OH-terminated amorphous InGaZnO₄ (6.9 OH nm⁻²), C atom (bonded to 3 H and N; one of 2 alike) of intact adsorbed (3-dimethylaminopropyl)dimethylindium, coverage = 0.86/nm2
functional: r2SCAN ΔSCF on r2SCAN+rVV10 geometries
remark: not checked against measurements; one small patch, and a learned potential made the glass; the surface is metastable, as it has a lower form; partly dissociated, with a bond stretched by over 18%; a bond of the surface opens
core-level C 1s binding-energy shift (relative to C bonded to 3 H and N in gaseous InMe2(dmp)): -1.23 eV
initial-state part of the C 1s shift (relative to C bonded to 3 H and N in gaseous InMe2(dmp)): -0.11 eV
final-state (screening) part of the C 1s shift (relative to C bonded to 3 H and N in gaseous InMe2(dmp)): -1.12 eV

β-Ga2O3 [C2/m], F on O's site next to Fe on Ga's site, charge +1, spin 5/2, on the O site with 3 Ga at a mean 1.91 Å and the Ga site with 6 O at a mean 2.00 Å, about C1 symmetry, nucleus: F with 2 Ga at 1.92 to 2.20 Å and 1 Fe at 2.19 Å, part of the defect, 2.19 Å from the atom with the most spin
functional: PBEsol on HSE06 geometries
remark: in a test radical the isotropic part was over 25% off the all-electron value
isotropic part of the fluorine-19 hyperfine coupling: 54.6 MHz
axial component b of the fluorine-19 hyperfine interaction (A∥ = a_iso + 2b): 15.6 MHz

(111) face of bare nickel, ordered monolayer of the phosphonic acid C11H25O4P (R-PO(OH)2 → RPO3H* + ½ H2, R = 11-hydroxyundecyl), coverage 4.81 molecules nm⁻², 1 per surface cell
functional: rev-vdW-DF2
remark: not checked against measurements; uncertain by about 0.2 μB
change in spin moment of the ferromagnetic slab upon adsorption: 0.2 μB per molecule

hydroxylated α-cristobalite SiO₂(101) with 4.9 single silanols per nm², reaction O-Ni(dmamp)* + H2O → O-Ni(OH)* + Hdmamp (co-reactant's ligand exchange; following O-H* + Ni(dmamp)2 → O-Ni(dmamp)* + Hdmamp; the grafted Ni is bonded to one O and one OH of the surface; dmamp = 1-dimethylamino-2-methyl-2-propoxo), lateral cell area of 1.63 nm²
functional: ωB97M-V//r2SCAN+rVV10
remark: r2SCAN+rVV10 missed its lab check on barriers; a lower path may exist; a spin crossing wasn't calculated; its electronic state is in doubt; the reference surface isn't in its lowest form; the reference surface relaxed to a lower form
apparent activation energy (TS relative to the separated reactants): 0.14 eV

clean RuO₂(110), ordered monolayer of the carboxylic acid C13H26O2 (R-COOH → RCOO* + H*, R = dodecyl, H* on a surface anion), coverage 3.4 molecules nm⁻², 2 per surface cell
functional: BEEF-vdW on rev-vdW-DF2 geometries
remark: not checked against measurements; r2SCAN+rVV10's magnetism here may be an artefact
work function of the bare surface: 5.79 eV

amorphous InZnO_x (In/Zn = 1/1), O atom (bonded to 1 In and 2 Zn; 2.96 Å from the defect) at an O vacancy (charge +2; the missing O was bonded to 4 In; nearest metals In at 2.6 Å, In at 2.7 Å, In at 2.7 Å, In at 2.8 Å and Zn at 3.4 Å)
functional: HSE06 on r2SCAN geometries
remark: such values missed their lab check; a learned potential made the glass; includes a lasting rearrangement of the glass; the sign means little, as η is near 1
¹⁷O quadrupolar coupling constant C_Q: -3.54 MHz

sinoite (disilicon dinitride oxide), Al_Si-P_Si associate, charge -1, spin 1/2, about C1 symmetry, nucleus: N with 1 P at 1.71 Å and 2 Si at 1.73 to 1.74 Å, 1.71 Å from the atom with the most spin
functional: r2SCAN on HSE06 geometries
remark: this charge is never the stable one; in a test radical the isotropic part was over 25% off the all-electron value
¹⁴N isotropic hyperfine coupling constant: 16.4 MHz
nitrogen-14 anisotropic hyperfine parameter (A∥ − a)/2: 1.36 MHz

reaction RhCl(CO)2* + Al* → Rh(CO)2* + AlCl* on Al/Rh-terminated RhAl(110) precovered with 15.8 Al per nm², lateral cell area: 1.01 nm²
functional: optB88-vdW//rev-vdW-DF2
remark: the same calculation in rev-vdW-DF2 missed its lab check on clean surfaces' barriers; the surface itself rearranges; a bond is so stretched that an adsorbate may be little more than its pieces; an adsorbed state may be short-lived; it may split as it lands; no saddle, as the path falls straight to the products; the top lies below the separated reactants or products
energy barrier of the proposed pathway from the isolated adsorbed reactants: -0.34 eV

bare GaN(10-10), reaction TiCl4 → TiCl3* + Cl* (dissociative adsorption), lateral cell size 0.99 nm²
functional: r2SCAN+rVV10
remark: other bonds change too; the saddle covers only a later part of the step; charges from the smooth valence density
TS Bader charge summed over the atoms from the gas: -0.24 e

gaseous SiF3(iPr-amd), name: (N,N'-diisopropylacetamidinato)trifluorosilane
functional: ωB97M-V//ωB97X-D3(BJ)
remark: not checked against measurements; the ion is at best metastable; a dipole-bound anion wouldn't show in this basis
electron affinity (adiabatic): -0.06 eV

hydroxylated hexagonal La2O3(0001), with 10.0 OH per nm², O atom (in C3H7AlO; bonded to C and Al) of the adsorbed product of the step O-H* + O-AlMe(OiPr)* → (O)2Al(OiPr)* + CH4 (earlier: AlMe2(OiPr) monomer binds at O-H and loses Me as CH4), coverage 0.83 per nm²
functional: HSE06 ΔSCF on r2SCAN+rVV10 geometries
remark: not checked against measurements; one of several forms of this termination; the surface is metastable, as it has a lower form; the product may have lower forms; a little less sure, as it converged slowly
O 1s core-level shift (CLS) referenced to the O with bonded neighbors C and Al in the free Me2Al(OiPr) molecule: -1.80 eV

Ag diffusion along the coincidence interface between Rh (111) and the Al-terminated (0001) face of α-Al₂O₃, 3:1 coincidence cell, rotation angle 30°, Al₂O₃ strained by -2.2% and -2.2%
functional: PBEsol
remark: the same calculation in r2SCAN missed its lab check; an idealized interface; the cell's two interfaces act on each other across the thin layer
activation energy Q for diffusion parallel to [-101], incl. any defect formation: 2.25 eV
activation energy Q for diffusion parallel to [1-21], incl. any defect formation: 2.25 eV
activation energy difference relative to bulk diffusion, along the easiest direction: -1.57 eV
Q_gb − Q_v + E_seg (minimum over directions, E_seg < 0 for segregation): -1.94 eV

InP (indium(III) phosphide) [F-43m], ordered alloy with Be on 1 of 8 In sites, In₇BeP₈ (F-43m), uncharged cell, pure shear stress on (111) along [11-2], other stresses zero
functional: r²SCAN
change in volume when sheared to 1.4% strain: 0.0 %
change in volume when sheared to 3.5% strain: 0.0 %
change in volume when sheared to 7% strain: -0.1 %
change in volume when sheared to 10.5% strain: -0.3 %
change in volume when sheared to 14% strain: -0.6 %
change in volume when sheared to 17.5% strain: -0.9 %

near-interfacial O_i defect in an a-ZrO₂/a-Al₂O₃ stack, depth 4.4 Å in amorphous ZrO₂ measured from interface 2, bonds to 2 O and 1 Zr in the +2 charge state and to 3 Zr in the -2 state
functional: HISS
remark: one site in one model; includes a wider rearrangement of the stack; the defect moves or rebonds away from this site; its depth differs with its charge; the same calculation in HSE06 missed its lab check
defect effective U parameter centered on charge state -1: -0.41 eV

near-interfacial O_i defect in an a-HfO₂/a-In₃GaZn₂O₈ stack, 4.3 Å into the amorphous In3GaZn2O8 from interface 2, bonded to 2 In + 2 Zn at charge +2, bonded to 3 In + 1 Zn at charge -2, Fermi level at the VBM of amorphous In3GaZn2O8, against O2 molecules
functional: HSE06
remark: one site in one model; not checked against measurements
defect formation energy E_f for q = 0: 1.16 eV

bare C54-TiSi2(001), Si atom (in Br2Si; bonded to 2 Br, and to 2 Si and 2 Ti of the surface) of reacted SiBr4 (split into Br2Si (on Si and Ti) and 2 × Br (on Ti)), coverage 0.64 per nm²
functional: RPBE ΔSCF on r2SCAN+rVV10 geometries
remark: its lab check passed, but had no case like this; the thin slab distorts; the surface is metastable, as it has a lower form; other products may be lower
Si 2p3/2 BE (vs. E_F, one-point calibration to experiment): 100.13 eV
binding energy offset of the silicon 2p3/2 photoemission peak from the substrate's own peak: 1.05 eV

zinc-blende SiGe [F-43m], Mnᵢ center, an ordered alloy, charge 0, spin 3/2, about C3v symmetry, nucleus: Si with 4 Ge at 2.39 to 2.48 Å and 1 Mn at 2.45 Å, 2.45 Å from the atom with the most spin, mean of 3 alike
functional: HSE06
remark: the ground state is unsure
∫(ρ↑ − ρ↓) dV over the atom's Voronoi cell: -0.004 electrons
atomic s spin population ρ_s (PAW sphere): -0.009 electrons
p contribution to the site's PAW-sphere spin magnetisation: 0.003 electrons
N_d↑ − N_d↓ in the atom's PAW sphere: -0.003 electrons

F-43m GaP containing 7.7×10²⁰ cm⁻³ of Tl_Ga defects (3.12% of Ga sites), neutral dopants on a regular lattice, r2SCAN cell of the dopant-free crystal, SOC off
functional: TASK on r2SCAN geometries
remark: not checked against measurements
conduction-band velocity normalised to the undoped value, after correction for supercell folding, at the energy to which one electron per dopant would fill the band: 0.97
spectral weight of the unfolded conduction band at the level corresponding to one electron per dopant: 87 %
fraction of conduction-band weight on thallium at the level one electron per dopant would fill to: 6.7 %
percentage contribution of the replaced atom to the undoped conduction band, at the level it would fill to if each dopant gave one electron: 1.9 %

anatase titania [I4₁/amd], Mg_Ti-Y_Ti associate, lowest-energy structure taken separately for each charge
functional: HSE06
remark: not checked against measurements
relaxation volume of the defect with charge -1, electron chemical potential at the VBM: 21.1 Å³
ΔV_rel (q = -1, E_F = E_C): 21.3 Å³
gradient of formation energy against tensile biaxial strain, (001) plane, charge -1, p-type limit (E_F at VBM): -193 meV/%
minimum ∂E_form/∂ε over orientations, uniaxial tension along [100] with lateral relaxation, charge state -1, Fermi level at E_v: -84 meV/%
max ∂E_form/∂ε for [100] uniaxial stress, tension positive, maximum taken over orientations, charge state q = -1, ε_F = VBM: -70 meV/%

alpha-aluminum trifluoride [R-3c], Ba_Al center
functional: HSE06
remark: this charge state isn't settled
Ba–F nearest-neighbour bond length for charge -1: 2.34 Å
Δr(Ba) from the lattice site, q = -1: 0.48 Å

pristine α-Al₂O₃(0001), band of the symmetric Si-C stretch of CH3 bonded to Si (one mode per cell) at the reacting site after the step SiMe2(NMe2)2 → SiMe2(NMe2)* + NMe2*, A_cell = 1.4 nm²
functional: rev-vdW-DF2
remark: not checked against measurements; other bonds also changed, which the equation doesn't show; the product may have lower forms
surface-normal component of the infrared intensity per cell: 4.1 km/mol

reaction HfH(Cp)* → HfH* + (Cp)* on Hf/N-terminated HfN(100)
functional: rev-vdW-DF2
Hf–C distance in the transition state, breaking bond: 3.96 Å
TS imaginary mode frequency with a frozen slab (absolute value): 93 cm-1
net Bader charge of the adsorbate at the transition state: -0.73 e
ZPE correction to the forward barrier: -0.04 eV

the reaction NiCp(NO)* → Ni(NO)* + (Cp)* on Ni-terminated δ-Ni2Si(100) (axes b < a < c) precovered with 3.8 Cl per nm², 1.05 nm² cell
functional: harmonic transition-state theory on r2SCAN+rVV10//rev-vdW-DF2
remark: the same calculation in rev-vdW-DF2 missed its lab check on clean surfaces' barriers; the layer rearranges into a higher form than its reference, and a lower one may exist; an adsorbate's ring lies on the surface, and has nearly left its metal; the barrier may be too high, as the path starts above the reactants' lowest state; may be too fast, as any rise to the separated fragments isn't counted
log10(k_f/s⁻¹) at 200 °C: -0.9
log10(k_f/s⁻¹) at 300 °C: 1.7
log10(k_f/s⁻¹) at 400 °C: 3.5

gas-phase conversion of W(CH₃O)Cl₅ to W(CH₃O)₂Cl₄ via protonolysis by CH₃OH with release of HCl
functional: transition-state theory with Eckart tunneling on r2SCAN-D4//ωB97X-D3(BJ) (ωB97X-V for some structures)
remark: the same calculation in ωB97M-V missed its lab check on rates; part of the path wasn't followed, so the barrier may be higher
decadic logarithm of the reaction rate constant in cm³ per molecule per second at 100 °C in the high-pressure limit: -23.3
decadic logarithm of the reaction rate constant in cm³ per molecule per second at 200 °C in the high-pressure limit: -21.6
decadic logarithm of the reaction rate constant in cm³ per molecule per second at 300 °C in the high-pressure limit: -20.4
decadic logarithm of the reaction rate constant in cm³ per molecule per second at 400 °C in the high-pressure limit: -19.6